Formula  Space group  System  Theory  Highest spin moment of any atom [μB]  Elastic strain energy [meV per atom]  Shear stress component [GPa]
Ba3HfMn2O9  P-3m1  +1.5% shear strain between [0001] and [11-20]  r²SCAN  2.762  1.005  1.665